Interstitial Li in Ag2Ga2Se3S (C2) was studied in the study of a defect (r2SCAN, against HSE06's band edges), where its defect formation energy (DFE) with E_F at the center of the band gap, under defect-favoring growth conditions equals 0.96 eV and its interstitial E_f at E_F = E_g/2 (elemental chemical potential) equals -1.28 eV.
Within the study of a defect (r2SCAN, against HSE06's band edges), C(i) in coesite (SiO2) is found to have a defect formation energy (DFE) with E_F at the center of the band gap, under defect-favoring growth conditions of 5.49 eV and an interstitial E_f at E_F = E_g/2 (elemental chemical potential) of 5.49 eV.
Within the study of a defect (r2SCAN+rVV10, against HSE06's band edges, with one trapped carrier's self-interaction removed), N(Se) in TeSe3O (P1) is found to have a defect formation energy (DFE) with E_F at the center of the band gap, under defect-favoring growth conditions of 2.70 eV.
Sn(Sb) in La3Sb5O12 (I-43m) was studied in the study of a defect (r2SCAN, against HSE06's band edges), where its defect formation energy (DFE) with E_F at the center of the band gap, under defect-favoring growth conditions equals 1.02 eV and its defect formation energy E_f (most stable site, E_F at mid-gap, growth conditions favoring the defect) equals 0.93 eV.
Nd(i) in LuNdO3 (Pnma) was studied in the study of a defect (r2SCAN, against HSE06's band edges), where its defect formation energy (DFE) with E_F at the center of the band gap, under defect-favoring growth conditions equals 3.41 eV and its interstitial E_f at E_F = E_g/2 (elemental chemical potential) equals 3.41 eV.
Within the study of a defect (r2SCAN, against HSE06's band edges), F(i) in Ta7YO19 (P-6c2) is found to have a defect formation energy (DFE) with E_F at the center of the band gap, under defect-favoring growth conditions of 1.55 eV and an interstitial E_f at E_F = E_g/2 (elemental chemical potential) of -1.41 eV.
Within the study of a defect (r2SCAN, against HSE06's band edges, with one trapped carrier's self-interaction removed), Li(Mg) in MgS (F-43m) is found to have a defect formation energy (DFE) with E_F at the center of the band gap, under defect-favoring growth conditions of 0.36 eV.
Na(Be) in SnBeAsP (Cc) was studied in the study of a defect (r2SCAN, against HSE06's band edges), where its defect formation energy (DFE) with E_F at the center of the band gap, under defect-favoring growth conditions equals 2.24 eV.
Interstitial P in galena (PbS) (Fm-3m) was studied in the study of a defect (r2SCAN+rVV10, against HSE06's band edges), where its defect formation energy (DFE) with E_F at the center of the band gap, under defect-favoring growth conditions equals 2.66 eV and its interstitial E_f at E_F = E_g/2 (elemental chemical potential) equals 2.66 eV.
Ni(i) in beta-Ga2O3 (C2/m) was studied in the study of a defect (r2SCAN, against HSE06's band edges), where its defect formation energy (DFE) with E_F at the center of the band gap, under defect-favoring growth conditions equals 2.16 eV and its interstitial E_f at E_F = E_g/2 (elemental chemical potential) equals 2.16 eV.
Within the study of a defect (r2SCAN+rVV10, against HSE06's band edges), Ni(Co) in CoBiC3O3 (I41/amd) is found to have a defect formation energy (DFE) with E_F at the center of the band gap, under defect-favoring growth conditions of 1.25 eV.
Within the study of a defect (r2SCAN, against HSE06's band edges, with one trapped carrier's self-interaction removed), Zn(Ge) in In4GeS4 (Pa-3) is found to have a defect formation energy (DFE) with E_F at the center of the band gap, under defect-favoring growth conditions of 2.40 eV.
Within the study of a defect (r2SCAN, against HSE06's band edges, with one trapped carrier's self-interaction removed), Ge on Ga's site in GaAl7N8 (Cm) is found to have a defect formation energy (DFE) with E_F at the center of the band gap, under defect-favoring growth conditions of 0.65 eV.
Cr(Y) in monoclinic WY2O6 was studied in the study of a defect (r2SCAN, against HSE06's band edges), where its defect formation energy (DFE) with E_F at the center of the band gap, under defect-favoring growth conditions equals 1.16 eV.
Within the study of a defect (r2SCAN, against HSE06's band edges), Fe on Ag's site in Ag2CdSiS4 (I-42m) is found to have a defect formation energy (DFE) with E_F at the center of the band gap, under defect-favoring growth conditions of 0.72 eV.
Within the study of a defect (r2SCAN, against HSE06's band edges, with one trapped carrier's self-interaction removed), Ga(Sn) in Sn7GeO16 (Immm) is found to have a defect formation energy (DFE) with E_F at the center of the band gap, under defect-favoring growth conditions of 1.38 eV.